Simulation summary

Crystal, Symmetry, System, Theory, Remark, Result, experiment
SiBr2I adsorbate on a Mo/Si-terminated (110) slab of tetragonal MoSi2, -, -, r2SCAN+rVV10//rev-vdW-DF2, the same calculation in rev-vdW-DF2 missed its lab check, "formation energy referenced to gas-phase HBr, SiH4, HI and H2 -4.69 eV", -
B1 lead selenide, -, "Pt_Pb, best-case growth conditions for incorporation, μ_Pt = -0.2 eV and μ_Pb = -0.77 eV with the elemental standard states as zero", r2SCAN+rVV10 with HSE06 band edges, a lower state may be missing; not checked against measurements, defect formation energy of the +2 charge state for E_F at the valence band edge 1.39 eV; defect formation energy of the +1 charge state for E_F at the valence band edge 1.64 eV, -
Si-terminated Mo3Si(110) with one Si atom in the surface plane replaced by Ir, -, -, rev-vdW-DF2, -, signed vertical distance of Ir above the clean slab's top atoms 0.16 Å; off-centre displacement of the iridium atom 0.18 Å; nearest Ir–Mo separation 2.61 Å; QTAIM charge of Ir -0.86 e; maximum displacement of the host atoms 0.08 Å, -
amorphous HfO2 on monolayer WS2, -, Hf atom (bonded to 5 O at 1.99 to 2.18 Å and 1 Hf at 3.56 Å; 2.0 Å from the defect's centre; 5.1 Å into the amorphous HfO2 from the interface) at an O vacancy (charge +1; spin moment 1 μB; 3.2 Å into the amorphous HfO2 from the interface) in a stack, r2SCAN ΔSCF on HSE06+D3(BJ) geometries, atoms' shifts narrowly missed their lab check; one small model of the interface; the mean of any spin-split line; the frozen core made Hf's shifts 21% too large in test molecules, "Hf 4f BE shift (reference: mean peak position inside the amorphous HfO2, defect absent) 0.07 eV", -
ordered Ge0.25Si0.75, P-4m2, "Nb_Si, at the 2g position of the ordered alloy, a site surrounded by 2 Si and 2 Ge atoms at 2.38 Å on average", hybrid DFT (HSE06), "a charge may not be stable; unreliable, as a larger cell changes the relaxation energy greatly; this method missed its lab check on levels", "relaxation energy for electron capture in charge state +1 0.27 eV; ⟨ħω⟩ (e⁻ capture, initial q = +1) 14 meV", -
rearranged form of bare monoclinic ZrO2(001), -, "recoil ejection of Zr from the surface, kick along the outward normal to the Zr atom, which has 5 Zr-O bonds to the surface and lies 0.92 Å below the highest atom, 1.07 nm² cell at 0 K, one trajectory after a recoil of 12.57 eV, the departing fragment being the kicked atoms with any ligands that hung on them, less any that have broken away", r2SCAN molecular dynamics, "may be off, as the trajectory didn't conserve energy well", elevation gain of the departing fragment at 10.17 fs 0.51 Å; elevation gain of the departing fragment at 22.06 fs 1.04 Å; elevation gain of the departing fragment at 35.79 fs 1.58 Å; elevation gain of the departing fragment at 48.92 fs 2.02 Å; elevation gain of the departing fragment at 66.3 fs 2.55 Å; elevation gain of the departing fragment at 86.32 fs 3.01 Å, -
reaction Ni(Me-amd)2* → Ni(CH3NC(CH3)NCH2)(Me-amd)* + H* on Ni/Si-terminated NiSi(111) precovered with 2.6 N(CH3)2 per nm², -, "1.54 nm² cell, Me-amd: N,N'-dimethylacetamidinate", harmonic transition-state theory on optB88-vdW//rev-vdW-DF2, "the same calculation in rev-vdW-DF2 missed its lab check on clean surfaces' barriers; the surface itself rearranges; the layer rearranges into a higher form than its reference, and a lower one may exist; only an estimate, as no saddle converged; may be too fast, as any rise to the separated fragments isn't counted", "log₁₀ of the reaction probability per gas-surface collision at 300 °C, without blocking by the layer 0.0", -
zinc telluride, -, B_Te, DD-RSH-CAM, -, max. stable charge state q 1 e, -
Rh(acac)(cod) adsorbed on Rh(111) precovered with 4.5 C2H5 per nm², -, "1.57 nm² cell, acac: acetylacetonate, cod: 1,5-cyclooctadiene", rev-vdW-DF2, this method missed its lab check on clean surfaces; it binds differently on the clean surface, "E_ads − E_ads(clean surface), positive if weaker 1.91 eV", -
tantalum, P4_2/mnm, "neutral V_Ta, most stable of the nonequivalent Ta vacancy sites", RPBE on rescaled r2SCAN geometries, not checked against measurements, formation enthalpy 2.98 eV, "Ta (bcc, Im-3m): vacancy formation energy = 2.8 eV"
"(La, W)-codoped t-HfO2 (P42/nmc) with dopants on 6.25% and 3.12% of cation sites, respectively", -, "zero pressure, one Hf29La2WO64 SQS", DFT (PBEsol), "the same calculation in r2SCAN+rVV10 missed its lab check; the tetragonal cell is distorted, and is tetragonal only on average", mean static dielectric constant at fixed strain 45.0; lowest eigenvalue of the clamped static dielectric tensor 23.8; intermediate principal static dielectric constant (strain-clamped) 45.2; maximum principal value of the clamped static dielectric tensor (constant strain) 66.0, -
"trimethylsilylated α-cristobalite SiO2(101), with 2.4 OSiMe3 and 2.4 OH per nm²", -, "reaction O-H* + ZnEt2 → O-ZnEt* + C2H6 (first ligand exchange), A_cell = 1.63 nm²", transition-state theory on HSE06-D3(BJ)//r2SCAN+rVV10 with a CCSD(T) cluster correction, r2SCAN+rVV10 missed its lab check on barriers, log10(k/s⁻¹) from the adsorbed state at 300 °C 4.3; log10(k/s⁻¹) from the adsorbed state at 400 °C 5.4, -
"hydroxylated monoclinic HfO2(-111), with 2.3 terminal OH and 2.3 bridging OH per nm²", -, "ordered monolayer of the silanetriol C18H40O3Si (O-H* + R-Si(OH)3 → O-Si(OH)2R* + H2O, R = octadecyl), 2.29 molecules per nm², 1 per cell", r2SCAN+rVV10 on rev-vdW-DF2 geometries, "not checked against measurements; the silanes aren't cross-linked; protons moved, so the layer isn't quite the equation's product; includes a rearrangement of the surface", SAM formation energy per molecule vs the unfunctionalized surface and gas-phase precursor (negative if exothermic) -3.16 eV, -
w-Zn0.67Mg0.33O:Ca with Ca at 16.7% of cation sites, -, "unstressed, one Zn24Mg16Ca8O48 SQS, +P to −P along the lowest unconstrained path located, 48 f.u. switched", r2SCAN+rVV10, -, transition-state cell volume normalised by the number of cation sites 24.08 Å3; ratio of lattice constants c/a at the transition state 1.327; calculated bandgap (at the transition state) 2.37 eV, -
Cl occupying the oxygen site in amorphous 3:2:1 In-Ga-Zn oxide, -, at an O site with original bond lengths of 1.86 and 1.95 Å (Ga–O) and 2.15 Å (In–O), DD-PBE0, a learned potential made the glass; not checked against measurements; one site in one model; includes a lasting rearrangement of the glass, "Fermi level, counted upwards from the conduction band minimum, at which the ion takes two electrons and parts into a neutral O vacancy and a distant ion (charge +1) 0.71 eV", -
ordered In0.25Al0.75P, P-43m, "H_i, chemically ordered alloy, elemental reservoirs (Δμ_i = 0 for all species)", rev-vdW-DF2 with HSE06 band edges, a lower state may be missing; not checked against measurements, formation energy with the Fermi level at midgap 1.34 eV; favoured charge state with the Fermi energy at the middle of the band gap 1 e, -